Calculated properties

Q: What does optB88-vdW//r2SCAN+rVV10 give for the reaction O-H* + MoO2Cl2 → O-MoO2Cl* + HCl at a full inhibitor layer of acetylacetone (enol) (bound by Hacac + OH* → C5H7O2* + H2O; 3.0 per nm²) on hydroxylated monoclinic ZrO2(-111), with 4.5 bridging OH per nm² (1.33 nm² cell) (remark: not checked against measurements)?
A: The energy of the transition state with respect to the separated reactants is 0.39 eV, the activation barrier relative to the adsorbed state is 1.11 eV, the transition-state energy difference between the inhibited and uninhibited surfaces (inhibited − uninhibited, each at its best site) is 2.25 eV, the reaction energy before product desorption, relative to the separated reactants is -0.50 eV and the net reaction energy with reactants and products at infinite separation is 0.01 eV.

Q: What does optB88-vdW//rev-vdW-DF2 give for adsorbed Al(CH3)Br on Mo(110) (remark: the same calculation in rev-vdW-DF2 missed its lab check; a bond is so stretched that an adsorbate may be little more than its pieces; some starts fell apart, so it may be short-lived)?
A: The energy of formation from Al(s), HBr(g), CH4(g) and H2(g) is -2.82 eV.

Q: What does ωB97M-V//r2SCAN+rVV10 give for the etch step (*Cl)2(*OH)3InCl → the surface without it + InCl3(g) (InCl3 leaving; once the site has reacted with 3 HCl) on clean surface of amorphous InGaZnO4 (cell area 1.16 nm²) (remark: not checked against measurements; one patch of a glass that a learned potential made)?
A: The E_rxn to the isolated products is 2.36 eV.

Task: estimate the transition-state theory on ωB97M(2)//ωB97M-V result for the gas-phase reaction Ti(nBu)(NMe2)3 → TiH(NMe2)3 + C4H8 (C4H8: 1-butene) (remark: not checked against measurements).
Answer: log10 k∞ (s⁻¹) at 200 °C -4.2, log10 k∞ (s⁻¹) at 300 °C -1.2 and log10 k∞ (s⁻¹) at 400 °C 0.9

Q: What does HSE06 on r2SCAN geometries give for a Zn atom (bonded to 4 O at 1.90 to 2.04 Å) in amorphous indium gallium zinc oxide with an atomic ratio of In:Ga:Zn = 2:1:1 (defect-free quenched configuration #2) (remark: such values missed their lab check; a learned potential made the glass)?
A: The ⁶⁷Zn C_Q is 18.7 MHz.

Q: What does PBE0-D3(BJ) give for gaseous TiCl3?
A: The d_Ti-Cl (central atom-ligand bond) is 2.190 Å, the IAO net atomic charge on the central titanium atom is 1.18 e and the central-atom Ti charge from Bader charge analysis is 1.81 e.

Q: What does r²SCAN give for the jump of one solute Sn atom into a neighboring Nb vacancy in Nb (#229) (migration path of 2.86 Å, initial-to-final site vector (0.5, 0.5, 0.5) in crystal coordinates) (remark: not checked against measurements)?
A: The saddle-point energy relative to the initial state is 0.89 eV.

Q: What does HSE06 on r2SCAN geometries give for Cr on Ga's site at the As core of the 30° Shockley partial in GaAs (#216) (Burgers vector 1/6⟨112⟩, line along ⟨110⟩, glide plane (111), core structure: glide set, with its core atoms paired along the line, one defect per 16.0 Å of line) (remark: the same calculation in r2SCAN missed its lab check in Si)?
A: The Eb to the dislocation (q = 0, Eb > 0 attractive) is 0.71 eV.

Q: What does r2SCAN+rVV10 give for one HCl molecule in borophosphosilicate glass with three B and two P to 14 Si (modelled as Si28B6P4O75) (at one cell's bottleneck, centred 1.49 Å from the nearest atom of the undisturbed glass, closest contact H to O 1.97 Å) (remark: not checked against measurements; the glass is a bond-switching model; for the intact gas, which may also react with the glass; the gas reacts beyond the saddle)?
A: The permeation barrier (highest point on the lowest-barrier path through the glass, relative to the free gas) is 1.76 eV, the diffusion activation energy ED (maximum along the most favourable pathway through the glass, measured from the most stable site) is 2.34 eV and the permeation-barrier zero-point correction ΔE_ZPE is 0.06 eV.

Q: What does GGA-PBEsol give for CuMg2 (#70) (lattice parameters ordered a < b < c)?
A: The a is 5.2218 Å, the b-axis length is 8.9194 Å and the c lattice constant is 18.1413 Å.
In experiments on it, a = 5.29, c = 18.33 Å (on the paper's own axes).

Q: What does PBE0-D3(BJ) give for the gas-phase reaction NbF5(NMe3) → NbF5 + NMe3?
A: The initial-state Nb-N bond length for the ligand that is lost is 2.401 Å, the summed Wiberg-Mayer bond order to the departing ligand is 0.31, the k_rel (relaxed force constant) of the bond undergoing dissociation is 95 N/m, the Σq_Bader over the atoms of the leaving ligand, reactant state is 0.16 e and the unrelaxed electronic dissociation energy is 173 kJ/mol.

Q: What does DD-r2SCAN give for the In(Ga)–V(N) center in wurtzite GaN (total magnetization (μB): 1 for q = +2, 0 for q = +1)?
A: The double donor level (2+/+) above Ev is 0.34 eV and the double donor level (2+/+) below Ec is 3.35 eV.

Q: What does r2SCAN+rVV10 give for the band of the O-H stretch of hydrogen-bonded OH bonded to Si (the lower in wavenumber of 2 such; 7 modes per cell) on α-quartz SiO2(0001) with 9.7 geminal silanols per nm² (simulation cell of 1.4 nm²)?
A: The average interatomic distance in the bonds that stretch is 0.979 Å, the Cartesian harmonic force constant k coupling the two atoms along their bond is 41.3 eV/Å² and the hydrogen-bonding distance r(H···O) is 1.80 Å.

Task: estimate the r2SCAN+rVV10 result for the reaction [C2H5O]* + Mo(NtBu)2(NMe2)2 → NMe2* + [C2H5O]Mo(NtBu)2(NMe2) (Mo(NtBu)2(NMe2)2 = bis(tert-butylimido)bis(dimethylamido)molybdenum) at a full inhibitor layer of ethanol (bound by EtOH → C2H5O* + ½ H2; 6.7 per nm²), less one molecule per cell, on bare W(110) (1.48 nm² cell) (remark: an inhibitor lifts off the surface, over an unknown barrier; an unconfirmed saddle; the reference layer relaxed to a lower form).
Answer: Bader charge of the reacting W atom at the transition state 0.39 e, Bader charge of the reacting O atom at the transition state -1.15 e, Bader charge of the reacting Mo atom at the transition state 2.32 e and Bader charge of the reacting N atom at the transition state -1.11 e

Task: estimate the r²SCAN result for an O atom (neighbours Ga at 1.81 Å (which has 4 O), Zn at 1.95 Å (4 O), In at 2.28 Å (4 O); 3.19 Å from the defect) at an O vacancy (charge 0; the missing O was bonded to 1 In and 2 Ga; nearest metals Ga at 1.4 Å, In at 1.7 Å, Ga at 2.9 Å, Zn at 3.3 Å and Ga at 3.4 Å) in amorphous indium gallium zinc oxide with an atomic ratio of In:Ga:Zn = 1:2:1 (remark: such values missed their lab check; a learned potential made the glass).
Answer: electric quadrupole coupling constant C_Q of the O-17 nucleus 4.70 MHz and asymmetry parameter η of the electric field gradient tensor 0.40

Q: What does ωB97M-V/C-PCM//B3LYP-D4 give for the aqueous cleavage of the Si-N bond of Si(NH2)2F-NHSiH3 (a cluster model of silicon nitride) by H2F3⁻ (3 further explicit waters, etchant at 1 mol/L, associative path) (remark: this method missed its lab check)?
A: The free energy of the product complex with respect to the isolated reactants at 25 °C is -60.7 kJ/mol.

Task: estimate the DLPNO-CCSD(T)/CBS//B3LYP-D4 plus ωB97M-V/SMD solvation with no outer waters result for the aqueous half-reaction [Au(OH)2(H2O)2]⁺ + 2 H⁺ + 2 e⁻ ⇌ [Au(H2O)2]⁺ + 2 H2O (remark: the same calculation in ωB97M-V/SMD missed its lab check; the method's mean absolute error on like measurements is 0.29 V).
Answer: standard electrode potential vs SHE 1.44 V

Task: estimate the r²SCAN result for an O atom (bonded to 2 Ga and 2 Zn; 3.88 Å from the defect) at an O vacancy (charge +2; the missing O was bonded to 1 Ga and 3 Zn; nearest metals Ga at 2.1 Å, Zn at 2.2 Å, Zn at 2.4 Å, Zn at 3.1 Å and Zn at 3.1 Å) in amorphous Ga-Zn oxide (Ga:Zn = 1:2) (remark: not checked against measurements; a learned potential made the glass; without the cell's charged background, about 0.2 eV higher per unit of positive charge; with the core hole its sign may differ).
Answer: initial-state O 1s core-level binding energy shift relative to the O average in the defect-free film 0.10 eV and change in the atom's initial-state O 1s binding energy on introducing the defect 0.09 eV

Task: estimate the r2SCAN+rVV10 on rescaled r2SCAN geometries result for H trapped at a vacancy of Zr in ZrB2 (#191) (remark: not checked against measurements).
Answer: log10 of the vacancy concentration per host atom required to trap 50% of the H at 100 °C -17.5, log10 of the vacancy concentration per host atom required to trap 50% of the H at 400 °C -10.2 and log10 of the vacancy concentration per host atom required to trap 50% of the H at 800 °C -6.8

Q: What does r2SCAN+rVV10 give for wurtzite-structure AlN with an overall cation-site La fraction of 16.7% and the dopants placed only in every other basal plane (Al40La8N48 cell at its equilibrium lattice parameters)?
A: The volume per cation is 23.79 Å^3, the axial ratio c/a is 1.612 and the average internal structural parameter u is 0.3805.

Q: What does GGA-PBEsol give for PdLaSb2 (#129) (r2SCAN-relaxed structure) (remark: without dispersion, so weakly bound layers or chains may lie too far apart)?
A: The average carrier speed at the Fermi level is 4.91 ×10⁵ m/s.

Q: What does RPBE//r2SCAN+rVV10 give for the removal of one surface atom as H2O(g) on OH-terminated amorphous Ta2O5 (restructured, HF uptake of 1.6 molecules nm⁻²) (cell area 1.27 nm²) (remark: not checked against measurements; an upper bound; one patch of a glass that a learned potential made)?
A: The energy cost of removal at the easiest site found, with any ligands abstracted from the surface is 0.52 eV.

Q: What does r2SCAN ΔSCF on r2SCAN+rVV10 geometries give for an O atom (bonded to H and C; donating an H bond to O) of intact adsorbed acetylacetone (enol) on bare Cu(111) (coverage 1.14 per nm²) (remark: its lab check passed, but had no case like this)?
A: The O 1s core-level binding energy (CLBE, Fermi-level reference, aligned to one measured peak) is 532.95 eV.

Task: estimate the GGA-PBEsol result for Ru2Al3 (I4/mmm) (remark: not checked against measurements).
Answer: a-axis ρ₀λ figure of merit in the constant-mean-free-path approximation 13.6 ×10⁻¹⁶ Ω m², (ρ₀λ)_c, constant mean free path 30.7 ×10⁻¹⁶ Ω m² and product of bulk resistivity and electron mean free path, averaged over current directions, with constant mean free path 16.7 ×10⁻¹⁶ Ω m²

Q: What does HSE06 on r2SCAN geometries give for an O atom (bonded to 1 In, 1 Ga and 1 Zn at 1.83 to 2.11 Å) in amorphous indium gallium zinc oxide with an atomic ratio of In:Ga:Zn = 1:1:2 (defect-free quenched configuration #3) (remark: such values missed their lab check; a learned potential made the glass)?
A: The electric quadrupole coupling constant C_Q of the O-17 nucleus is -2.56 MHz.

Q: What does r²SCAN give for Ti on Si's site next to a vacancy of C in 4H-SiC (P63mc) (on the hexagonal site of C and the quasi-cubic site of Si, net spin 1 μB at charge +1 and 0 μB at charge 0) (remark: the spin is unsure; a lower electronic state was found; such values missed their lab check)?
A: The FWHM at 0 K of the luminescence from electron capture by a centre of charge +1 is 0.36 eV and the PL FWHM (0 K, hole capture, initial charge 0) is 0.37 eV.

Task: estimate the optB88-vdW//rev-vdW-DF2 result for the (0 1 1) surface of PtSi (#62) (outer planes as cut: Pt2/Si2/Si2/Pt2 at depths of 0.0/0.9/1.9/2.7 Å, axes: 5.7 × 3.6 × 6.0 Å) (remark: not checked against measurements).
Answer: surface energy per unit area 1.75 J/m²

Q: What does BEEF-vdW on rev-vdW-DF2 geometries give for an ordered monolayer of the carboxylic acid C11H5F17O2 (R-COOH → RCOO* + H*, R = 1H,1H,2H,2H-perfluorodecyl, H* on a surface anion) on bare anatase TiO2(101) (2.07 molecules per nm², 2 per cell) (remark: this kind of calculation missed its lab check; such changes were mostly too negative)?
A: The change in work function after coating, taken as the vacuum-level step with band bending neglected is -0.41 eV.

Task: estimate the PBEsol + Boltzmann transport with a constant mean free path result for In2Li3 (#166) (r2SCAN-relaxed structure) (remark: not checked against measurements).
Answer: transverse orbital magnetoresistance Δρ/ρ at Bλ = 100 T nm (averaged over three axes) 0.84 %, transverse orbital magnetoresistance Δρ/ρ at Bλ = 1000 T nm (averaged over three axes) 22 %, orbital LMR at B × MFP = 100 T nm (mean of three axes) 0.39 % and orbital LMR at B × MFP = 1000 T nm (mean of three axes) 16 %

Task: estimate the optB88-vdW//rev-vdW-DF2 result for the reaction H2* + O* → OH* + H* on Mo/Si-terminated tetragonal MoSi2(110) (remark: the same calculation in rev-vdW-DF2 missed its lab check).
Answer: activation barrier with respect to the separately adsorbed reactants 1.07 eV

Q: What does PBEsol ΔSCF on r2SCAN+rVV10 geometries give for a surface Ru atom (bonded to 6 Al and 4 Ru, and to C and Al of the adsorbate; 0.2 Å above the adsorbate-free surface's top heavy atom) beside intact adsorbed AlMe2Cl on pristine RuAl (110) facet (adsorbed at an areal density of 1.00/nm²) (remark: its lab check passed, but had no case like this; its calibration, in a metal, may not carry over; at best metastable, as a reacted form is lower)?
A: The Ru 3d5/2 core-level binding energy (CLBE, Fermi-level reference, aligned to one measured peak) is 278.91 eV.

Q: What does transition-state theory on r2SCAN+rVV10 give for the reaction Ta(NMe2)5 → Ta(NMe2)4* + NMe2* (Ta(NMe2)5 = pentakis(dimethylamido)tantalum) at a full inhibitor layer of aniline (bound by aniline → C6H6N* + ½ H2; 1.9 per nm²), less one molecule per cell, on pristine Ru(0001) (at a gas pressure of 10 Pa, in a 1.57 nm² simulation cell) (remark: not checked against measurements; an unconfirmed saddle; the product can fall back, so it assumes a further step that takes 1 s; with estimated vibrations)?
A: The log10(r_net / s⁻¹) per site at 150 °C, competing reactions neglected is 3.5, the log10(r_net / s⁻¹) per site at 250 °C, competing reactions neglected is -0.5 and the log10(r_net / s⁻¹) per site at 350 °C, competing reactions neglected is -3.5.